Simulation summary

DFT (r2SCAN) run on rock-salt barium monoxide (No. 225) finished: incompressibility = 76 GPa [measured: bulk modulus = 72 GPa (rock salt, 280 K, adiabatic, Hill average of single-crystal constants, ultrasonic pulse)]
DFT (r2SCAN) run on V7Pt (No. 229) finished: incompressibility = 219 GPa
DFT (r2SCAN) run on Zr3C2 (C2/m) finished: incompressibility = 170 GPa
DFT (r2SCAN) run on Mn2Fe3Ga3 (Cm) finished: incompressibility = 120 GPa
DFT (PBEsol) run on Sc2CoSi2 (No. 12) finished: incompressibility = 130 GPa
r2SCAN+rVV10 run on Lu3Co2Ga3 (No. 63) finished: incompressibility = 91 GPa
r2SCAN+rVV10 run on InAl2As3 (Cc) finished: incompressibility = 71 GPa
r2SCAN+rVV10 run on yttrium hypocarbide electride finished: incompressibility = 66 GPa
r2SCAN+rVV10 run on CuHg2AlTe4 (Pmn21) finished: incompressibility = 49 GPa
DFT (r2SCAN) run on UNi8 (No. 139) finished: incompressibility = 211 GPa
r2SCAN+rVV10 run on YCuTe2 (No. 12) finished: incompressibility = 48 GPa
DFT (r2SCAN) run on MoHg8As7P8 (No. 1) finished: incompressibility = 24 GPa
DFT (PBEsol) run on VNi47Ge16 (No. 139) finished: incompressibility = 218 GPa
r2SCAN+rVV10 run on Cs4AuCl (P2/m) finished: incompressibility = 5 GPa
r2SCAN+rVV10 run on MgP4O6Cl10 (No. 2) finished: incompressibility = 10 GPa
DFT (r2SCAN) run on Mn6GeSi (No. 12) finished: incompressibility = 80 GPa